Simulation summary

Within LDA, yttrium-doped HfO2 in the polar Pca2_1 phase, Y on 6.25% of cation sites with compensating V_O on 1.56% of O sites (-2% biaxially strained (001) film, disorder represented by a single Hf30Y2O63 SQS, concerted polarization flip via Pbcm as the oxygens pass between cations from one side of their plane to the other) (remark: the same calculation in r2SCAN+rVV10 missed its lab check; real films switch at far lower fields) is found to have a homogeneous-switching coercive field from the path's steepest slope, forward of 22.2 MV/cm and an intrinsic coercive field for backward switching, from the steepest slope of the energy path of 22.6 MV/cm. An ordered monolayer of the thiol C6HF5S (R-SH → RS* + ½ H2, R = pentafluorophenyl) on pristine Ir(111) (molecular coverage 2.62 nm⁻², 1 per periodic cell) was studied in BEEF-vdW on rev-vdW-DF2 geometries (remark: not checked against measurements), where its work function of the bare surface equals 5.72 eV. As-site Sb in the core of the 90° As-core Shockley partial in GaAs (No. 216) (Burgers vector 1/6⟨112⟩, line along ⟨110⟩, glide plane (111), core structure: glide set, with the double-period reconstruction, one defect per 16.0 Å of line) was studied in r2SCAN, where its nearest-neighbor distance of Sb at the dislocation core, charge state 0 equals 2.58 Å, its Löwdin atomic charge of Sb at the dislocation core (defect charge state 0) equals 0.34 e, its distance from the dislocation core center to the most stable site, q = 0 equals 0.7 Å and its Voronoi excess volume, before segregation, of its most favourable core site at charge 0 equals 2.9 %. An O atom (bonded to 1 In and 2 Ga; 2.71 Å from the defect) at an O vacancy holding one H (charge +1; as H on metal; the missing O was bonded to 1 In and 2 Ga; nearest metals Ga at 1.7 Å, Ga at 2.1 Å, In at 2.5 Å, Ga at 3.0 Å and Zn at 3.6 Å) in amorphous mixed oxide of indium, gallium and zinc in the atomic proportions 3:2:1 was studied in r2SCAN (remark: such values missed their lab check; a learned potential made the glass; the sign means little, as η is near 1), where its ¹⁷O C_Q equals 4.43 MHz and its asymmetry ηQ of the quadrupole coupling tensor equals 0.99.